Li2SnF6 (P-31m) (+1% uniaxial strain along [11-20]) was studied in LDA (VWN), where its computed smallest direct gap equals 4.843 eV.

InGa5Al2P8 (Cm) was studied in PBE, where its computed smallest direct gap equals 1.171 eV.

Ga4P2AsSb (No. 8) was studied in LDA, where its computed smallest direct gap equals 0.237 eV.

InGa2AlO6 (No. 146) (biaxial ε∥ = -1%, (0001) plane) was studied in r2SCAN+D3(BJ), where its computed smallest direct gap equals 3.281 eV.

Within HSE06, a sheet of InGaSSe (+3% biaxial strain in its plane) is found to have a computed smallest direct gap of 2.384 eV.

Within PBE0@PBE, SrCaO2 (P-6m2) (+2% uniaxial strain along [1-100], other dimensions held) is found to have a computed smallest direct gap of 5.543 eV.

Within r2SCAN+rVV10, cubic SrTiO3 (Pm-3m) (+4.5% biaxial strain in the (001) plane) is found to have a computed smallest direct gap of 2.446 eV. Experimentally, unstrained SrTiO3 (Pm-3m) has a smallest direct gap of 3.74 eV (photoelectrolysis quantum efficiency).

Ag2TaNbO6 (No. 146) (biaxial ε∥ = +2%, (0001) plane) was studied in PBEsol, where its computed smallest direct gap equals 2.061 eV.

ScGaO3 (No. 155) (fixed InGaO3 cell) was studied in PBE, where its computed smallest direct gap equals 3.434 eV.

KCdF3 (Pm-3m) (on the lattice of KZnF3) was studied in GW (G₀W₀@PBE), where its computed smallest direct gap equals 9.433 eV.

Within HSE06@PBE, Ba2HfO4 (I4/mmm) (-3% uniaxial strain along [001]) is found to have a computed smallest direct gap of 5.298 eV.

Within HSE06, GeSiO4 (F-43m) is found to have a computed smallest direct gap of 6.207 eV.